Computed values

When lead yttrium oxide (PbYO) (R-3m) (ISPIN = 1) is calculated with r²SCAN+rVV10, the volume per atom is 21.7 Å³/atom.

We ran r²SCAN+U on Cu2SiO4 (P42/mcm) and found that its volume per atom is 11.1 Å³/atom.

When As4Te4 (P21/c) is calculated with r²SCAN+rVV10, the volume per atom is 32.0 Å³/atom.

We ran r²SCAN+U on GaCoGeO5 (P-1) and found that its volume per atom is 10.1 Å³/atom.

We ran r2SCAN meta-GGA on Be2SiON2 (C2) and found that its volume per atom is 7.8 Å³/atom.

We ran r²SCAN+U on Mg2MnSc2V3O19P4HF (P1) and found that its volume per atom is 12.7 Å³/atom.

When tantalum niobium telluride (TaNb2Te5) (C2/m) is calculated with rev-vdW-DF2, the volume per atom is 26.3 Å³/atom.

When CdCuAgSiSe4 (I-4) is calculated with r2SCAN meta-GGA, the volume per atom is 23.9 Å³/atom.

When hafnium nitride (Hf2N) (Pnnm) is calculated with r2SCAN meta-GGA, the volume per atom is 15.3 Å³/atom.

We ran r2SCAN meta-GGA on strontium indium aluminum oxide (SrInAlO4) (I4mm) and found that its volume per atom is 11.8 Å³/atom.

When molybdenum manganese phosphide (MoMnP) (Pnma) is calculated with r2SCAN meta-GGA, the volume per atom is 12.7 Å³/atom.

We ran r²SCAN+rVV10 on TiZnSb2O6 (Pc) and found that its volume per atom is 13.3 Å³/atom.

We ran HSEsol on SnCu3Li5Na6Te9 (C2221) and found that its volume per atom is 24.8 Å³/atom.

We ran r²SCAN+rVV10 on zinc indium selenide (Zn2In2Se5) (Pm) and found that its volume per atom is 25.3 Å³/atom.

When Ni3GeS5 (P-1) is calculated with r²SCAN+rVV10, the volume per atom is 16.2 Å³/atom.

When tungsten selenide (WSe3) (P212121) is calculated with r²SCAN+rVV10, the volume per atom is 23.8 Å³/atom.

When tantalum palladium germanide (TaPd2Ge3) (Pnma) is calculated with r2SCAN meta-GGA, the volume per atom is 16.8 Å³/atom.

We ran r2SCAN meta-GGA on zirconium silicide (ZrSi6) (C2/m) and found that its volume per atom is 19.6 Å³/atom.

We ran r2SCAN meta-GGA on BaCu3Ga5 intermetallic (P6/mmm) and found that its volume per atom is 20.1 Å³/atom.

We ran r2SCAN meta-GGA on Zr2MgYSrN5 (P3m1) and found that its volume per atom is 13.9 Å³/atom.

We ran r²SCAN+rVV10 on SnSb2Se3S (Pnma) and found that its volume per atom is 27.6 Å³/atom.

When ordered Cd0.8Zn0.2S (R3m) is calculated with r2SCAN meta-GGA, the volume per atom is 24.1 Å³/atom.

We ran r²SCAN+rVV10 on Ga2GeSb (P-3m1) and found that its volume per atom is 23.9 Å³/atom.

We ran r²SCAN+rVV10 on AlN2O6F (Cmcm) and found that its volume per atom is 11.2 Å³/atom.